With DFT-LDA, we obtain for the point defect Se_S in AgPd3S4 (P4_2/m) (1 out of 16) (remark: doubtful: it includes the strain energy of another functional's geometry) a substitution energy E_sub of 0.4 eV.
With EAM (force field), we obtain for Ni5Pd4Fe4 (I4/m) (remark: without LO-TO splitting) a highest-frequency Γ mode without LO–TO splitting of 256 cm^-1.